With PBEsol+SOC, we obtain for a (001)-oriented surface of UPO4Cl [Cmcm] (3.5 Å film) (remark: doubtful: differences from other cells or methods may come from unequal k-meshes, smearings or other settings) a magnetization M of 0.23 Bohr magnetons per atom.